We ran HSE06 hybrid DFT on a Ni atom occupying an Y lattice site (Ni_Y) in cubic Y₂O₃ (charge 0, spin 1/2, on the Y site with 6 O at a mean 2.28 Å, about Ci symmetry, nucleus: Y with 6 O at 2.24 to 2.34 Å, 3.4 Å from the atom with the most spin, mean of 2 alike) (remark: hardly checked against measurements for such a metal; the isotropic part lacks core polarization) and found that its ⁸⁹Y principal hyperfine coupling constant (smallest in magnitude) is -0.66 MHz, its ⁸⁹Y hyperfine A-tensor eigenvalue of second-largest magnitude is -1.05 MHz and its ⁸⁹Y principal hyperfine coupling constant (largest in magnitude) is -1.39 MHz.